[r2SCAN meta-GGA] Cr5Ge [C2/m]: density = 6.79 g/cm³, energy above competing phases = 26 meV/atom, cohesive energy = 3.53 eV/atom, states at Fermi level = 0.37 per eV per atom
[r2SCAN+rVV10] Sr2N [R-3m]: density = 3.57 g/cm³, energy above competing phases = -94 meV/atom, cohesive energy = 3.62 eV/atom, states at Fermi level = 0.29 per eV per atom [experimental value: density 3.547 g/cm³ (X-ray)]
[r2SCAN meta-GGA] La3BaAs3S [P3m1]: density = 5.51 g/cm³, energy above competing phases = 15 meV/atom, cohesive energy = 5.15 eV/atom, states at Fermi level = 0.08 per eV per atom
[r2SCAN meta-GGA] W2RuSi3 [P21]: density = 11.00 g/cm³, energy above competing phases = 73 meV/atom, cohesive energy = 6.34 eV/atom, states at Fermi level = 0.49 per eV per atom
[r2SCAN meta-GGA] FeAlSi [P4/nmm]: density = 4.59 g/cm³, energy above competing phases = 44 meV/atom, cohesive energy = 4.54 eV/atom, states at Fermi level = 0.45 per eV per atom
[r2SCAN+U] KCuNiF6 [F-43m]: density = 3.93 g/cm³, energy above competing phases = 7 meV/atom
[r2SCAN meta-GGA] HfMnZn2 [P21]: density = 9.55 g/cm³, energy above competing phases = 36 meV/atom, cohesive energy = 3.32 eV/atom, states at Fermi level = 0.60 per eV per atom
[r2SCAN meta-GGA] LaCu2Au4 [P21/c]: density = 13.57 g/cm³, energy above competing phases = 37 meV/atom, cohesive energy = 4.07 eV/atom, states at Fermi level = 0.38 per eV per atom